Computed values

[r2SCAN+rVV10] rhombohedral HfTa4As5 (space group R3m, #160): D_calc = 12.00 g/cc, E_compound − E_competing phases = 92 meV atom⁻¹, cohesive energy (E_coh) = 6.18 eV per atom, Fermi-level density of states = 0.30 per eV per atom
[r2SCAN meta-GGA] monoclinic CsMoBr4 (space group P2/m, #10): calculated VBM–CBM gap = 1.6 eV